DFT results

Formula  Symmetry  Theory  Remark  net magnetic moment μ [Bohr magnetons per atom]
Zn7In16AlO32  P-43m  r2SCANh  -  0.0
Pt7Sn8RuS8  P1  DFT-r2SCAN  -  0.0
Ni(NO3)2·2H2O  P21/c  r2SCAN+U+rVV10  the magnetic order is undecided  0.1
La₂Ni₄AgGe₃  P4̄m2  DFT-r2SCAN  -  0.0
KSbTe₂  R3̄m  r2SCANh  -  0.0
chalcopyrite magnesium silicon arsenide  -  DFT-HSE06  -  0.0
Co₂AsTe₂  P6₃/mmc  DFT-r2SCAN  -  0.0
Ba₃Ga₄O₉  P1̄  DFT-HSE06  -  0.0
(H₃O)₄HfIrF₁₂  P1̄  r2SCAN+rVV10  the magnetic order is undecided  0.0
NaInAl2Te4  I422  r2SCAN+rVV10  -  0.0
ordered Mg₀.₇₅Zn₀.₂₅S  Pmn2₁  r2SCAN+rVV10  -  0.0
Ho2CdS4  Fd-3m  DFT-r2SCAN  4f moments left out  0.0
Ba₂Nb₁₅O₃₂  R3̄  DFT-r2SCAN  -  0.0
CaTa₁₁Si₂₄  C2  DFT-r2SCAN  -  0.0
Cu₈Al₇ZrO₁₆  R3̄m  B3LYP  -  0.0
TmNiGe₃  Cmmm  DFT-r2SCAN  4f moments left out  0.0
Ag8Ga7SbTe8S8  P1  HSEsol  -  0.0
Zr₂O  P312  DFT-PBEsol  -  0.0
Tl3Mg2F7  I4/mmm  DFT-r2SCAN  -  0.0
BaCo₂Nb₂O₈  I4₁/acd  r2SCAN+U  -  0.0
Ta7Fe6  R-3m  DFT-r2SCAN  -  0.0
Cu₅Au₄Al  P1̄  r2SCAN+rVV10  -  0.0
Ru₆₃Cu  Fmm2  DFT-PBEsol  -  0.0
Sr₂PdIn₆  P3̄m1  DFT-r2SCAN  -  0.0